Calculated properties

Formula	Space group	System	Method	H–Al nearest-neighbour bond length for charge +2 [angstrom]	H off-site displacement, q = +2 [angstrom]	H–Al nearest-neighbour bond length for charge 0 [angstrom]	H off-site displacement, q = 0 [angstrom]	H–Al nearest-neighbour bond length for charge -1 [angstrom]	H off-site displacement, q = -1 [angstrom]
cubic Al₈As₇Sb	F4̄3m, No. 216	H replacing As (H_As), ordered alloy, 24g, Al×4 at 2.47 Å on average	DFT-HSE06	1.84	1.12	1.89	1.33	1.63	1.21